Simulation summary

Calculations on an O atom (bonded to 1 In and 2 Ga; 3.33 Å from the defect) at an O vacancy with one H 3.9 Å away (charge -1; as H on metal; the missing O was bonded to 2 Ga and 1 Zn; the metals nearest to the vacant site are Ga at 1.3 Å, Ga at 2.1 Å, In at 2.1 Å, Ga at 3.3 Å and Ga at 3.4 Å) in amorphous In-Ga-Zn oxide (In:Ga:Zn = 1:2:1) with r²SCAN (remark: not checked against measurements; a learned potential made the glass; metals trap two of the electrons, and in HSE06 such forms are almost never as stable as charge +1; without the cell's charged background, about 0.2 eV higher per unit of positive charge; with the core hole its sign may differ) yield an O 1s XPS binding energy shift (initial-state approximation) referenced to the mean of all O sites in the defect-free film of -0.56 eV and an initial-state ΔBE(O 1s) vs. the same atom without the defect of -0.26 eV. Calculations on the band of the symmetric O-C stretch of CH bonded to two O (mixed with the bend of CH bonded to two O; one mode per cell) at the reacting site after the step O-HfCl3* + HCOOH → O-HfCl2(O2CH)* + HCl (earlier: HfCl4 binds at O-H and loses Cl as HCl) on α-cristobalite SiO2(101) surface with 4.9 single silanol groups per nm² (A_cell = 1.6 nm²) with PBEsol (remark: another conformer than in r2SCAN+rVV10; the product may have lower forms) yield an average interatomic distance in the bonds that stretch of 1.277 Å. With r²SCAN, we obtain for the nearest metal to an H on metal at interstitial H (charge -1) in a-Ga-Zn-O (cation ratio Ga:Zn = 2:1) (remark: such values missed their lab check; a learned potential made the glass; some sites include a lasting rearrangement of the glass; most sites probably have a lower form) a site-averaged magnitude of the ⁶⁷Zn NMR quadrupolar coupling C_Q (8 such Zn sites) of 22.3 MHz, an unsigned ⁶⁷Zn QCC (C_Q), min. over 8 Zn sites of 12.0 MHz, a max abs(C_Q) of ⁶⁷Zn over 8 sites where the atom is Zn of 56.6 MHz, a ⁶⁷Zn NQCC (C_Q) magnitude scatter (1σ, N = 8 Zn sites) of 14.6 MHz, a magnitude of the ⁷¹Ga quadrupole coupling constant C_Q, averaged over 24 sites where the metal is Ga of 21.0 MHz and a lowest absolute value of e²qQ/h (C_Q) for ⁷¹Ga among 24 such sites occupied by gallium of 9.8 MHz. Calculations on the reaction SiH2CH3* + H* → SiH2* + CH4(g) (elimination from an adsorbed fragment; the group's CH3 leaves with the other site's H) at two bonded surface atoms (Ge-SiH2CH3 and Ge-H) on H-terminated Ge(110) except at the reaction site (lateral cell area of 1.36 nm²) with RPBE//r²SCAN+rVV10 (remark: not checked against measurements) yield an overall reaction energy to separated products, best site found of 0.97 eV. With r²SCAN + T-matrix and Boltzmann transport, we obtain for Si_O in β-Ga2O3 (three-coordinate oxygen site bonded to two tetrahedral gallium atoms, charge-neutral, silicon displaced from the site on relaxation, 1 × 10²⁰ defects per cm³) (remark: this method missed its lab check) a mode-averaged phonon scattering rate at 1.5 THz due solely to defect-induced mass disorder of 0.011 ns⁻¹, a mode-averaged phonon scattering rate at 2 THz due solely to defect-induced mass disorder of 0.042 ns⁻¹, a mode-averaged phonon scattering rate at 3 THz due solely to defect-induced mass disorder of 0.22 ns⁻¹, a mode-averaged phonon scattering rate at 4 THz due solely to defect-induced mass disorder of 0.85 ns⁻¹ and a mode-averaged phonon scattering rate at 6 THz due solely to defect-induced mass disorder of 15 ns⁻¹. Calculations on vacant O site near the junction of SiO2 with the (001) surface of Ge (0.5 Å into the amorphous SiO2 from interface 1, total charge +1, reaction: Si-H-Ge → Si-Ge + H on a nearby anion) with HSE06 (remark: one path at one site in one model; not checked against measurements) yield an energy barrier from the initial state to the transition state of 1.71 eV. With DD-r²SCAN, we obtain for the Be_Al-Be_Al associate in wurtzite AlN (P6_3mc) (global-minimum configuration found for each charge state) (remark: not checked against measurements) a lowest principal value of the elastic dipole tensor for q = -1, EF = E_VBM (positive = expansive) of -10.6 eV, an intermediate principal value of the elastic dipole tensor (positive = expansive) for charge state -1, Fermi level at the VBM of -6.1 eV and a largest principal value of the elastic dipole tensor in charge state -1 with the Fermi level at the VBM (positive for lattice expansion) of -5.9 eV. With r²SCAN+rVV10, we obtain for a short-circuited Al(111)/wurtzite AlN(0001)/Al(111) capacitor (8 cation planes thick, fcc Al strained to fit the film, abrupt single-domain model, polarized from bottom to top, with one N vacancy in the outermost layer at the top interface, one per 58 Å², neutral cell, planes counted from the interface that the polarization points away from) (remark: not checked against measurements; an electrode reconstructed) an out-of-plane polar cation–anion displacement in cation layer 1 of 0.58 Å, an out-of-plane polar cation–anion displacement in cation layer 2 of 0.59 Å, an out-of-plane polar cation–anion displacement in cation layer 3 of 0.59 Å, an out-of-plane polar cation–anion displacement in cation layer 4 of 0.59 Å, an out-of-plane polar cation–anion displacement in cation layer 5 of 0.59 Å and an out-of-plane polar cation–anion displacement in cation layer 6 of 0.59 Å. Calculations on the band of the bend of OH bonded to Ga (the higher in wavenumber of 2 such; one mode per cell) at the reacting site before the step O-H* + AlMe3 → O-AlMe2* + CH4 on OH-terminated amorphous InGaZnO4 (6.9 OH nm⁻²) (A_cell = 1.2 nm²) with PBEsol (remark: not checked against measurements; one small patch, and a learned potential made the glass; rough, from few k-points) yield an in-plane IR intensity per cell (x + y) of 92 km/mol. With RPBE//r²SCAN+rVV10, we obtain for the reaction La* + Cl* + H2(g) → LaH* + HCl(g) at a top La atom (originally bonded to 8 Cl) on LaCl3 (10-10) (A = 1.96 nm² per surface cell) (remark: not checked against measurements) a reaction energy of the ligand uptake step of 1.76 eV. Calculations on Na_Os in OsAl (Pm-3m) (Δμi ≤ 0 and vacancy E_f ≥ 0 as the only bounds on the rich limits, no limits from other compounds) with r²SCAN (remark: not checked against measurements) yield a defect formation energy of dissolved Na, Os-rich chemical potentials, bulk Na reference of 2.26 eV and a defect formation energy of dissolved Na, Al-rich chemical potentials, bulk Na reference of 1.38 eV. Calculations on Pd on La's site in cubic La2O3 (Ia-3) (on the 8a site with 6 O neighbours at a mean 2.45 Å) with r²SCAN with HSE06 band edges (remark: a charge may not be stable; such peaks were too low in GaN) yield an emission maximum assuming radiative electron capture by a center of charge 0 of 1.49 eV. Calculations on the reaction AlH(dmap)* → AlH* + dmap* on Al/Cu-terminated θ-CuAl2(101) (dmap: 1-dimethylamino-2-propoxide) with RPBE//rev-vdW-DF2 (remark: this method puts whole depositions too far uphill) yield a reaction energy E_rxn, non-interacting separate adsorbates of 0.69 eV. Calculations on amorphous indium gallium zinc oxide (In:Ga:Zn = 2:1:3 in atomic ratio) with interstitial oxygen (at a site where it rests at charge 0 as a peroxide ion, with O bonded to Zn at 1.95 Å, Zn at 2.13 Å, In at 2.24 Å, and O bonded to Zn at 2.02 Å, Ga at 2.16 Å, Zn at 2.47 Å, Fermi level at the conduction band minimum, against ½O2) with r²SCAN (remark: a learned potential made the glass; not checked against measurements, and a related check on crystals missed; a single hole may be bound too weakly; one site in one model; a lower form of another sort isn't counted) yield a formation energy of the defect in the -1 charge state of 0.41 eV. With HSE06, we obtain for interstitial H (charge 0; as H on metal; nearest metals Zn at 1.7 Å, Zn at 1.8 Å, In at 3.0 Å, In at 3.1 Å and Zn at 3.2 Å) in a-In-Zn-O (cation ratio In:Zn = 1:1) (remark: not checked against measurements; a learned potential made the glass; the structure isn't a minimum in HSE06) a formation energy of this charge state above the mean of its two neighbours, positive if never stable, hydride only at -1 of 2.16 eV. Calculations on Al transport along the (11-24)/[1-100] symmetric tilt grain boundary in hexagonal close-packed Ru with PBEsol (remark: the same calculation in r2SCAN missed its lab check) yield a relative stability of substitutional Al (energy above the lowest-energy Al state there) of 0.00 eV, an energy of the Al_Ru–v_Ru pair above the most favourable Al configuration there of 1.36 eV and an excess energy of interstitial or interstitialcy Al over the most favorable Al state there of 0.52 eV. With r²SCAN, we obtain for Be_Al in AuAl2 (Fm-3m) (remark: not checked against measurements) a defect formation energy of dissolved Be, chemical potentials fixed by bulk Be and bulk Al of 1.03 eV. Calculations on a shorted capacitor of wurtzite Al0.67Sc0.33N (0001) between Mo(110) electrodes (8 cation planes thick, ordered alloy with zigzag chains of the rarer cation, bcc Mo strained to fit the film, abrupt single-domain model, with 1 N removed and 1 O added for each outermost cation at its top interface, polarized toward the top interface) with TASK on r²SCAN+rVV10 geometries (remark: not checked against measurements) yield a normal component of the electric field within the film (negative if directed against the polarisation) of 0.0 MV/cm. With r²SCAN molecular dynamics, we obtain for one impact of a neutral 50 eV Ar atom on GaN(0001) covered with ¾ Cl per top-layer Ga (normal incidence (polar angle 0°), impact parameter 0.1 Å to the highest atom (Cl), 0.13 Å to Cl 2.1 Å above the top and 0.40 Å to Ga at the top, slab temperature 0 K, depths below the host's topmost atom, negative above) (remark: one trajectory, not a mean) a projectile depth after 0.8 fs of -5.77 Å, a projectile depth after 5 fs of -5.12 Å, a projectile depth after 9.2 fs of -4.47 Å, a projectile depth after 13.5 fs of -3.83 Å, a projectile depth after 18.8 fs of -3.21 Å and a projectile depth after 20.1 fs of -3.12 Å. With r²SCAN, we obtain for 1.4×10²¹ cm⁻³ Mg-doped InAlP2 (P-4m2 host, Al-site dopant fraction 12.5%) (neutral dopants arranged periodically in an ordered alloy, fixed undoped r2SCAN cell, without spin-orbit interaction) (remark: the same calculation in HSE06 missed its lab check) a computed bandgap shift upon doping, measured between the host-like band edges of 0.018 eV. With PBEsol on rescaled r²SCAN geometries, we obtain for a freestanding nanowire (growth direction [110], diameter 0.79 nm) of TaC (Fm-3m) (modeled as a periodic Ta7C7 cell of 14 atoms) (remark: functionals differ widely on its moments) a max. site magnetic moment of 0.15 μB, a minimum atomic magnetic moment m_min (negative when opposite to the largest moment) of -0.01 μB and a net magnetic moment per 14-atom cell (sum of atomic moments) of 0.43 μB. Calculations on gaseous OsBr4 (name: osmium tetrabromide) with binary-encounter-Bethe (BEB) theory on G0W0 levels//ωB97X-D3(BJ) (remark: not checked against measurements; a ground state's spin is unsure) yield an electron-impact ionization rate constant (Maxwellian EEDF, Te = 2 eV) of 9.7e-16 m³/s, an electron-impact ionization rate constant (Maxwellian EEDF, Te = 3 eV) of 7.1e-15 m³/s, an electron-impact ionization rate constant (Maxwellian EEDF, Te = 5 eV) of 4.1e-14 m³/s and an electron-impact ionization rate constant (Maxwellian EEDF, Te = 10 eV) of 1.9e-13 m³/s. Calculations on an O vacancy with added H and OH near the interface of SiO2 on Si(001) (model 3) (0.4 Å deep in a-SiO2, measured from interface 1) with r²SCAN (remark: one site in one model; its depth differs with its charge; this method missed its lab check) yield a Si-H bond length, charge state 0 of 1.468 Å, a harmonic Si-H stretching-mode wavenumber (q = 0) of 2331 cm^-1, an anharmonic Si-H stretch vibration wavenumber, q = 0 of 2276 cm^-1, a harmonic vibrational frequency of the Si-D stretch, charge 0 of 1677 cm^-1 and an anharmonic stretch wavenumber of the Si-D bond, charge 0 of 1649 cm^-1. With r²SCAN on r²SCAN+rVV10 geometries, we obtain for a surface Ti atom (bonded to 7 Si, and to N of the adsorbate; 0.2 Å above the adsorbate-free surface's top heavy atom) beside reacted HfCp(NMe2)3 (split into C6H18HfN3 (on Si and Ti) and C5H5 (on Ti)) on pristine (001) facet of C54-type TiSi2 (0.64 nm⁻² coverage) (remark: the thin slab distorts; the surface is metastable, as it has a lower form; other products may be lower) a ground-state q_Bader(Ti) of 1.36 e and a final-state Bader charge of Ti, including the core-hole charge of 0.96 e.